First-principles data

LAK on r²SCAN geometries predicts that an O atom (bonded to 1 In and 2 Ga; 3.04 Å from the defect) at an O vacancy (charge +2; the missing O was bonded to 1 In and 2 Ga; nearest metals Ga at 1.9 Å, Ga at 2.0 Å, In at 2.6 Å, In at 3.0 Å and Zn at 3.5 Å) in low-density a-InGaZnO4 (ρ = 5.24 g/cm³) (remark: such values missed their lab check; a learned potential made the glass) has a ¹⁷O NMR quadrupolar coupling parameter C_Q of 5.66 MHz.